- amorphous InGaZnO4 cooled from the melt at 3 K/ps, O atom (bonded to 2 In, 1 Ga and 1 Zn; 2.89 Å from the defect) at interstitial H (charge -1; as H on metal; nearest metals Zn at 1.5 Å, Ga at 2.5 Å, Ga at 2.7 Å, In at 2.9 Å and Ga at 3.0 Å): r2SCAN meta-GGA (remark: such values missed their lab check; a learned potential made the glass; usually not the lowest form at this charge; includes a lasting rearrangement of the glass) ¹⁷O quadrupolar coupling constant C_Q 2.83 MHz, EFG asymmetry parameter η 0.67